We ran OFR2 on CeAu4ZnGa [P42/mmc] (remark: doubtful: it includes the strain energy of another functional's geometry) and found that its energy relative to the I-4m2 ordering is 1.462 meV atom⁻¹.
We ran HSE06 on MgCd2Hg2Se5 [C222_1, no. 20] and found that its energy relative to the I-4m2 ordering is 1.549 meV atom⁻¹.
When Ag2InSbSe4 [Fmmm, no. 69] is calculated with SevenNet-0 (machine-learned potential), the energy relative to the I-4m2 ordering is 39.28 meV atom⁻¹.
We ran TM on InGa2Al2P5 [C222_1, no. 20] (remark: doubtful: it includes the strain energy of another functional's geometry) and found that its energy relative to the I-4m2 ordering is -4.666 meV atom⁻¹.
We ran vdW-DF-cx on BaMgZnGa2 [C2, no. 5] (remark: doubtful: it includes the strain energy of another functional's geometry) and found that its energy relative to the I-4m2 ordering is -3.858 meV atom⁻¹.
We ran r²SCAN-L on SrFeRhAs2 [F222, no. 22] (F222 order) (remark: doubtful: it includes the strain energy of another functional's geometry) and found that its energy relative to the I-4m2 ordering is -28.19 meV atom⁻¹.
We ran HSE06 on LaRuMnSi2 [C2] (remark: doubtful: it includes the strain energy of another functional's geometry) and found that its energy relative to the I-4m2 ordering is 11.70 meV atom⁻¹.
When LaMnRuP2 [C2, no. 5] is calculated with vdW-DF-C09 (remark: doubtful: it includes the strain energy of another functional's geometry), the energy relative to the I-4m2 ordering is -22.86 meV atom⁻¹.
We ran vdW-DF2 on CaRuCuSi2 [F222] (F222 order) (remark: doubtful: it includes the strain energy of another functional's geometry) and found that its energy relative to the I-4m2 ordering is -36.05 meV atom⁻¹.